r2SCAN + T-matrix and Boltzmann transport run on 3C-SiC (F-43m, #216), iron in an interstitial position (Fe_i), neutral charge state, spin magnetic moment 2 μB (remark: this method missed its lab check; leaves out scattering by the defect's spin or reorientation; may not be converged in the phonon mesh) finished: phononic thermal conductivity at 300 K with 1 × 10¹⁷ defects per cubic centimeter = 502 W/(m·K), lattice component of the thermal conductivity at 300 K with 1 × 10¹⁸ defects per cm³ = 476 W/(m·K), κph (T = 300 K, n_def = 1 × 10¹⁹ cm⁻³) = 369 W/(m·K), κL at 300 K with 1 × 10²⁰ defects/cm³ = 195 W/(m·K)
HSE06 (partly with r2SCAN force constants) + T-matrix and Boltzmann transport run on Ge-I, substitutional lead atom (PbGe), charge state 0, 1×10²⁰ defects per cm³ (remark: the same calculation in r2SCAN missed its lab check) finished: phonon thermal conductivity at 300 K with mean free paths limited to 20 nm by boundary scattering = 7.00 W/(m·K), phonon thermal conductivity at 300 K with mean free paths limited to 100 nm by boundary scattering = 13.4 W/(m·K), phonon thermal conductivity at 300 K with mean free paths limited to 1000 nm by boundary scattering = 21.6 W/(m·K)
HSE06 (partly with r2SCAN force constants) + T-matrix and Boltzmann transport run on wurtzite AlN (P63mc), Bi on Al's site, charge +2, no free-carrier scattering, 1e20 defects/cm³ (remark: the same calculation in r2SCAN missed its lab check on dopants that give free carriers; the defect's scattering is probably a little low; from a small supercell, whose images affect the defect strongly) finished: κL (⊥ c, 300 K) = 103 W/(m·K), phonon thermal conductivity parallel to the c-axis at T = 300 K = 108 W/(m·K)
r2SCAN + T-matrix and Boltzmann transport run on zinc blende BP, tin replacing phosphorus (SnP), defect charge -1, concentration 1e20 cm⁻³, carrier-phonon scattering not included (remark: this method missed its lab check on dopants that give free carriers) finished: lattice thermal conductivity κL at 300 K in the mass-only approximation for defect scattering = 150 W/(m·K), lattice thermal conductivity at 300 K with defect scattering from force-constant changes only = 362 W/(m·K)
PBEsol (partly with r2SCAN force constants) + T-matrix and Boltzmann transport run on beta-Ga2O3 (C2/m), Na on Ga's site, octahedral Ga site, charge -2, no free-carrier scattering, 1e20 defects/cm³, averaged over directions (remark: the same calculation in r2SCAN missed its lab check on dopants that give free carriers; the defect's scattering is probably a little low) finished: lattice thermal conductivity at 300 K with defect scattering from force-constant changes only = 14.5 W/(m·K)
r2SCAN + T-matrix and Boltzmann transport run on ZnInGaO4 (R3m, #160), germanium replacing indium (GeIn), ordered cell, q = +1, no phonon-electron scattering, n_def = 1e20 cm⁻³, isotropic average (remark: this method missed its lab check on dopants that give free carriers; the defect's scattering is probably a little low; the real, disordered material conducts heat much less well) finished: phonon thermal conductivity at 300 K with mean free paths limited to 20 nm by boundary scattering = 5.35 W/(m·K), phonon thermal conductivity at 300 K with mean free paths limited to 100 nm by boundary scattering = 9.45 W/(m·K), phonon thermal conductivity at 300 K with mean free paths limited to 1000 nm by boundary scattering = 16.1 W/(m·K)
HSE06 (partly with r2SCAN force constants) + T-matrix and Boltzmann transport run on diamond (C), substitutional tellurium atom (TeC), charge state -1, 1 unpaired electron, off-center Te, free-carrier scattering neglected, defect concentration 1×10²⁰ cm⁻³ (remark: the same calculation in r2SCAN missed its lab check on dopants that give free carriers; leaves out scattering by the defect's spin or reorientation; from a small supercell, whose images affect the defect strongly) finished: lattice thermal conductivity κL at 300 K in the mass-only approximation for defect scattering = 557 W/(m·K), lattice thermal conductivity at 300 K with defect scattering from force-constant changes only = 753 W/(m·K)
HSE06 (partly with r2SCAN force constants) + T-matrix and Boltzmann transport run on α-Al2O3 (R-3c, #167), arsenic replacing aluminum (AsAl), neutral defects, 1 × 10²⁰ cm⁻³, directionally averaged (remark: the same calculation in r2SCAN missed its lab check) finished: lattice thermal conductivity κL at 300 K in the mass-only approximation for defect scattering = 32.1 W/(m·K), lattice thermal conductivity at 300 K with defect scattering from force-constant changes only = 31.5 W/(m·K)
PBEsol (partly with r2SCAN force constants) + T-matrix and Boltzmann transport run on ZB InP, sodium replacing indium (NaIn), defect charge -2, concentration 1e20 cm⁻³, carrier-phonon scattering not included (remark: the same calculation in r2SCAN missed its lab check on dopants that give free carriers) finished: lattice thermal conductivity κL at 300 K in the mass-only approximation for defect scattering = 29.9 W/(m·K)
PBEsol (partly with r2SCAN force constants) + T-matrix and Boltzmann transport run on cassiterite (SnO2), germanium replacing tin (GeSn), neutral defects, 1 × 10²⁰ cm⁻³, directionally averaged (remark: the same calculation in r2SCAN missed its lab check) finished: lattice thermal conductivity κL at 300 K in the mass-only approximation for defect scattering = 36.2 W/(m·K), lattice thermal conductivity at 300 K with defect scattering from force-constant changes only = 36.1 W/(m·K)
r2SCAN + T-matrix and Boltzmann transport run on wurtzite ZnO (P63mc, #186), vanadium replacing zinc, charge state +3, free-carrier scattering neglected, defect concentration 1 × 10²⁰ cm⁻³, directionally averaged (remark: this method missed its lab check on dopants that give free carriers; the defect's scattering is probably a little low) finished: phonon thermal conductivity at 300 K with mean free paths limited to 20 nm by boundary scattering = 7.51 W/(m·K), phonon thermal conductivity at 300 K with mean free paths limited to 100 nm by boundary scattering = 12.2 W/(m·K), phonon thermal conductivity at 300 K with mean free paths limited to 1000 nm by boundary scattering = 18.7 W/(m·K)
PBEsol (partly with r2SCAN force constants) + T-matrix and Boltzmann transport run on rock salt MgO, chlorine replacing oxygen (ClO), defect charge +1, concentration 1e20 cm⁻³, carrier-phonon scattering not included (remark: the same calculation in r2SCAN missed its lab check on dopants that give free carriers; the defect's scattering is probably a little low) finished: lattice thermal conductivity at 300 K with defect scattering from force-constant changes only = 43.7 W/(m·K)
r2SCAN + T-matrix and Boltzmann transport run on cubic BAs (F-43m, #216), lithium in an interstitial position (Li_i), defect charge +1, concentration 1e20 cm⁻³, carrier-phonon scattering not included (remark: this method missed its lab check on dopants that give free carriers) finished: phonon thermal conductivity at 300 K including only the defect's force-constant perturbation and not its mass = 333 W/(m·K)
r2SCAN + T-matrix and Boltzmann transport run on wurtzite GaN (P63mc, #186), manganese replacing gallium (MnGa), charge state -1, 5 unpaired electrons, free-carrier scattering neglected, defect concentration 1 × 10²⁰ cm⁻³, directionally averaged (remark: this method missed its lab check on dopants that give free carriers; the defect's scattering is probably a little low; leaves out scattering by the defect's spin or reorientation) finished: lattice thermal conductivity at 300 K with defect scattering from force-constant changes only = 157 W/(m·K)
r2SCAN + T-matrix and Boltzmann transport run on beta-Si3N4 (P63/m), In on Si's site, charge -1, no free-carrier scattering, 1e20 defects/cm³, averaged over directions (remark: this method missed its lab check on dopants that give free carriers; may not be converged in the phonon mesh; this method makes the pure crystal's conductivity far too high) finished: lattice thermal conductivity κL at 300 K in the mass-only approximation for defect scattering = 87.7 W/(m·K)
HSE06 (partly with r2SCAN force constants) + T-matrix and Boltzmann transport run on diamond cubic Si (Fd-3m, #227), titanium in an interstitial position (Ti_i), 1 × 10^20 defects per cm^3, each with charge +1 and 3 unpaired electrons, no phonon scattering by free carriers (remark: the same calculation in r2SCAN missed its lab check on dopants that give free carriers; leaves out scattering by the defect's spin or reorientation) finished: phonon thermal conductivity at 300 K including only the defect's force-constant perturbation and not its mass = 121 W/(m·K)
HSE06 (partly with r2SCAN force constants) + T-matrix and Boltzmann transport run on α-BeO, hydrogen in an interstitial position (H_i), charge state -1, free-carrier scattering neglected, defect concentration 1 × 10²⁰ cm⁻³, directionally averaged (remark: the same calculation in r2SCAN missed its lab check on dopants that give free carriers; the defect's scattering is probably a little low) finished: phonon thermal conductivity at 300 K including only the defect's force-constant perturbation and not its mass = 209 W/(m·K)
PBEsol (partly with r2SCAN force constants) + T-matrix and Boltzmann transport run on B3 AlP, V_P, defect charge +1, concentration 1e20 cm⁻³, carrier-phonon scattering not included (remark: the same calculation in r2SCAN missed its lab check on dopants that give free carriers; the defect's scattering is probably a little low; a lower structure may have been missed; this charge state may not be the stable one; rough, as an atom is too loosely held to be harmonic) finished: phonon thermal conductivity at 300 K with mean free paths limited to 20 nm by boundary scattering = 8.62 W/(m·K), phonon thermal conductivity at 300 K with mean free paths limited to 100 nm by boundary scattering = 14.4 W/(m·K), phonon thermal conductivity at 300 K with mean free paths limited to 1000 nm by boundary scattering = 19.8 W/(m·K)